Computed values

BaRh3B2 (P6/mmm) by PET-MAD-S 1.6 (machine-learned potential) (remark: without LO-TO splitting) -> highest Γ-point phonon frequency 544 cm-1
MgCd5S2Te4 (P3m1) by PBEsol+D3(BJ) (remark: doubtful: it includes the strain energy of another functional's geometry) -> formation energy -0.44 eV atom⁻¹